HfFeSn (space group #63); DFT (r2SCAN); DOS(E_F): 0.55 per eV per atom
Ir₇Pt (space group #225); DFT (r2SCAN); Ir 5d partial density of states at the Fermi level per eV per Ir atom: 0.98; Pt 5d partial density of states at the Fermi level per eV per Pt atom: 0.81
NaMgSbS3 (space group P21/m); r²SCAN+rVV10; splitting of the top two valence bands: 0.31 eV
V2Cr6Mn (space group C2/m); DFT (r2SCAN); net magnetic moment μ: 0.00 Bohr magnetons per atom